Simulation summary

## SbFBr⁻ formation by electron attachment to gas-phase SbFBr$_2$ with loss of a neutral bromine atom
PBE0-D3(BJ)//ωB97X-D3(BJ) results
remark: not checked against measurements; a ground state's spin is unsure
thermochemical threshold at 0 K: 1.28 eV

## the reaction MoHF5* + H* → MoF5* + H2* on Mo(110)
optB88-vdW//rev-vdW-DF2 results
remark: the same calculation in rev-vdW-DF2 missed its lab check; only an estimate, as no saddle converged
activation energy relative to the separately adsorbed reactants: 1.07 eV

## In3AlAs4 [P-43m], Zr on In's site, an ordered alloy
DD-RSH-CAM results
remark: this method missed its lab check
highest stable charge q: 1 e
minimum stable charge q$_{min}$: 0.00 e

## splitting of a free SiF$_3$O molecule into neutral SiF$_3$ and O fragments
CCSD(T)//ωB97X-D3(BJ) results
remark: not checked against measurements
bond cleavage energy at 0 K: 4.94 eV

## OH-terminated amorphous SiO$_2$ (4.1 OH nm⁻²), trimethylgallium adsorbed, supercell area of 1.45 nm²
HSE06-D3(BJ)//r2SCAN+rVV10 results
remark: not checked against measurements; one patch of a glass that a learned potential made; the slab has a lower form
adsorption energy for molecular (undissociated) adsorption, negative if favourable: -0.73 eV

## the gas-phase reaction Fe(CO)4(OH2) → Fe(CO)4 + H2O
CCSD(T)//PBE0-D3(BJ) results
remark: a ground state's spin is unsure; a large T1 diagnostic
bond dissociation enthalpy, ΔH_298: 69.6 kJ mol⁻¹

## Cl-capped silicon (100)-(2×1) surface, one Cl on each atom of the dimers, aniline adsorbed, 1.18 nm² supercell, gas pressure 10 Pa
transition-state theory on r2SCAN+rVV10 results
remark: not checked against measurements
log10 θ$_{eq}$ of the intact molecule at 250 °C, neglecting reactions: -9.2

## the reaction Ru(cyclo[C(C(CH3)2)CHCHC(CH3)CHCH])* → Ru* + cyclo[C(C(CH3)2)CHCHC(CH3)CHCH]* on Ru(0001)
rev-vdW-DF2 results
remark: the barrier may be too low, as DFT didn't follow the whole path
d(Ru–C) at the transition state for the bond being cleaved: 3.01 angstrom
imaginary frequency of the transition state (magnitude, rigid slab): 23 1/cm
Bader charge on the adsorbate in the transition state (net): -0.52 e
ZPVE correction to the forward barrier height: 0.00 eV

## the gas-phase ion-pair formation e⁻ + CF3CH=CHCF3 → CF3CHCCF3⁺ + H⁻ + e⁻, parent molecule: (E)-1,1,1,4,4,4-hexafluoro-2-butene
r2SCAN-D4//ωB97X-D3(BJ) results
remark: not checked against measurements
thermochemical threshold at 0 K: 13.71 eV

## OH-terminated amorphous HfO$_2$ (6.7 OH nm⁻²), reaction [C2H3O2]* + HfCp2Cl2 → Cl* + [C2H3O2]Hf(C5H5)2Cl* (HfCp2Cl2 = dichlorobis(cyclopentadienyl)hafnium) at a full inhibitor layer of acetic acid (bound by AcOH + OH* → C2H3O2* + H2O; 6.7 per nm²), less one molecule per cell,, supercell area of 1.19 nm²
ωB97M-V//r2SCAN+rVV10 results
remark: not checked against measurements; an unconfirmed saddle; one patch of a glass that a learned potential made
ΔE$_{TS}$ (vs. separated reactants): 0.33 eV
activation energy from the adsorbed state: 1.21 eV

## the gas-phase reaction Sc(triaz)3 → Sc(triaz)2 + triaz, triaz: 1,3-diisopropyltriazenido
a collision-limit estimate on ωB97M(2)//PBE0-D3(BJ) results
remark: not checked against measurements; the functionals disagree widely
log10 of the upper limit to the high-pressure-limit rate constant (s⁻¹) at 200 °C: -28.1
log10 of the upper limit to the high-pressure-limit rate constant (s⁻¹) at 300 °C: -18.9
log10 of the upper limit to the high-pressure-limit rate constant (s⁻¹) at 400 °C: -12.5

## otherwise H-covered 4H-SiC(0001), reaction SiCl3CH3(g) → SiCl2CH3* + Cl* (dissociative adsorption) at two neighbouring top atoms (bare Si and bare Si), surface supercell of 0.98 nm²
rev-vdW-DF2//r2SCAN+rVV10 results
remark: r2SCAN+rVV10 missed its lab check on barriers; a spin crossing wasn't calculated
reverse activation energy: 2.29 eV

## stack of 5 WS$_2$ monolayers arranged as AbA BcB AbA BaB AbA, stacking written from the bottom layer up, anion sites capitalized
r2SCAN+rVV10 results
remark: not checked against measurements
conduction-band minimum (CBM) located 0.53 of the way from Γ to K, measured from the upper-surface vacuum level: -4.075 eV
layer-projected weight of the conduction band minimum (CBM) on layer 1 from the bottom: 4 %
layer-projected weight of the conduction band minimum (CBM) on layer 2 from the bottom: 12 %
layer-projected weight of the conduction band minimum (CBM) on layer 3 from the bottom: 33 %
layer-projected weight of the conduction band minimum (CBM) on layer 4 from the bottom: 37 %
layer-projected weight of the conduction band minimum (CBM) on layer 5 from the bottom: 15 %

## gas-phase dissociation Co(C2Me2)(CO)(NO) → Co(C2Me2)(NO) + CO, C2Me2: 2-butyne
B2GP-PLYP-D3(BJ)//ωB97X-D3(BJ) results
remark: not checked against measurements
bond cleavage energy at 0 K: 1.66 eV

## C$_2$H$_6$O$_7$P$_2$²⁻ binding to [Al(H$_2$O)$_6$]³⁺ in water to give [Al(C$_2$H$_6$O$_7$P$_2$)(H$_2$O)$_5$]⁺ with release of H$_2$O, ligand, in any protonation state: 1-hydroxyethane-1,1-diphosphonate
ωB97M-V/SMD//B3LYP-D4 with no outer waters results
remark: this method missed its lab check; the method's mean absolute error on like measurements is 8.1 log units
base-10 logarithm of the binding constant K at 25 °C: 21.1
ΔG° of reaction at 25 °C: -120.2 kJ mol⁻¹

## wurtzite Al$_{0.75}$Sc$_{0.25}$N co-doped with Zn on 4.17% of cation sites and O on 4.17% of anion sites, zero pressure, one Al$_{34}$Sc$_{12}$Zn$_2$N$_{46}$O$_2$ SQS
r2SCAN+rVV10 results
volume per cation: 22.54 Å^3
ratio of lattice constants c/a: 1.558
mean wurtzite u value: 0.3896

## gaseous AlH2(OSiH3), name: dihydrido(siloxo)aluminium
ωB97M-V without VV10//ωB97X-D3(BJ) results
dipole moment: 0.45 D

## MeSO3H adsorbed on β-Si3N4(0001) with 6.0 NH2 and 6.0 NH per nm², non-dissociative adsorption, θ = 0.67 nm⁻²
r2SCAN+rVV10 results
remark: at best metastable, as a reacted form is lower in r2SCAN+rVV10
Bader charge on the adsorbate (net, positive for electron loss): -0.03 e
change in vacuum level on adsorption: -0.07 eV

## the reaction cyclo[C(CCH3)CCHCHCH]* → cyclo[CCCHCHCH]* + CH3C* on Si-terminated CoSi2(111)
RPBE//rev-vdW-DF2 results
remark: not checked against measurements
ΔE$_{rxn}$ (species adsorbed separately): 0.74 eV

## amorphous In-Ga-Zn-O (In:Ga:Zn = 1:3:2), In atom (bonded to 5 O; 3.65 Å from the defect) at interstitial H (charge +1; as a hydroxyl; nearest metals Zn at 2.2 Å, Zn at 2.4 Å, Ga at 2.4 Å, Zn at 2.5 Å and Zn at 2.5 Å)
LAK on r2SCAN geometries results
remark: such values missed their lab check, which had only other elements; a learned potential made the glass
¹¹⁵In quadrupolar coupling constant C_Q: -162 MHz

## hydroxylated β-Ga2O3(010), with 5.8 terminal OH and 5.8 bridging OH per nm², reaction O-GaMe2* + O3 → O-GaMe(OOOMe)* (oxidant's insertion; following O-H* + GaMe3 → O-GaMe2* + CH4; the grafted Ga is bonded to one O and one OH of the surface), 1.37 nm² cell
RPBE//r2SCAN+rVV10 results
remark: not checked against measurements
reaction energy from separated reactants to product: -2.40 eV

## reaction N2H4* → 2 NH2* on Ir(111) precovered with 1.2 (MeCp) per nm², A = 1.61 nm²
harmonic transition-state theory on optB88-vdW//rev-vdW-DF2 results
remark: the same calculation in rev-vdW-DF2 missed its lab check on clean surfaces' barriers; any barrier to entering the layer is left out
decadic logarithm of the reactive sticking coefficient at 300 °C in the absence of blocking by the layer: 0.0

## fcc Rh(111) / 4 atomic planes of CsCl-type RuAl(110) / fcc Rh(111) junction, bottom/middle/top, coincidence cell of 10:5:10 surface cells, strained by ≤ 3.2%, parallel close-packed rows, top and bottom leads aligned
PBEsol + Landauer transport results
remark: the same calculation in r2SCAN missed its lab check on sharp joins of pure metals; an idealized interface
resistance-area product: 1.69 fΩ m²
mean reflection coefficient for electrons: 78.7 %
Landauer–Büttiker conductance per unit area: 0.4662 ×10¹⁵ S/m²

## a-InZnO (In:Zn = 2:1), O atom (bonded to 4 In; 3.00 Å from the defect) at interstitial H (charge -1; as H on metal; nearest metals Zn at 1.7 Å, In at 1.8 Å, Zn at 3.0 Å, In at 3.2 Å and In at 3.3 Å)
r2SCAN results
remark: not checked against measurements; a learned potential made the glass; usually not the lowest form at this charge; without the cell's charged background, about 0.2 eV higher per unit of positive charge; with the core hole its sign may differ
initial-state O 1s core-level binding energy shift relative to the O average in the defect-free film: 0.23 eV
initial-state oxygen 1s core-electron binding energy minus that of the same atom without the defect: 0.08 eV